Computed values

r2SCAN with semicore states run on amorphous InGaZnO4 (cooled at 270 K/ps), O atom (bonded to 2 Ga and 1 Zn at 1.80 to 1.97 Å), defect-free, quenched sample 3 (remark: such values missed their lab check; a learned potential made the glass) finished: nuclear quadrupole coupling constant C_Q of ¹⁷O = 5.13 MHz
DFT (PBEsol) run on α-cristobalite SiO2(101) surface with 4.9 single silanol groups per nm², band of the torsion of CH3 bonded to N (3 modes per cell) at the reacting site after the step O-H* + HfCp(NMe2)3 → O-Hf(C5H5)(NMe2)2* + HNMe2, supercell cross-section 1.6 nm² (remark: not checked against measurements; the product may have lower forms; less sure, as it couples to atoms that were held; rough, from few k-points) finished: per-cell infrared absorption intensity summed over x and y in the surface plane = 130 km/mol
harmonic transition-state theory on RPBE//rev-vdW-DF2 run on N2H4* decomposition to 2 NH2* on the (0001) surface of ruthenium already carrying 1.9 cyclopentadienyl (Cp) groups per square nanometer, cell cross-section 1.59 nm^2 (remark: any barrier to entering the layer is left out) finished: log10 of the reactive sticking coefficient at 300 °C, neglecting site blocking by the layer = -4.9
r2SCAN meta-GGA run on c-Si, carbon–hydrogen complex (C_{i}–H_{i}), charge -1, C1 symmetry, local vibrational mode: the 3rd highest of 6, a bend or wag of H across its bond to C finished: kinetic energy distribution (KED) fraction for the H atom in the defect = 0.93, kinetic energy distribution (KED) fraction for the C atom in the defect = 0.06, displacement angle θ relative to ⟨100⟩ (defect H) = 13 degrees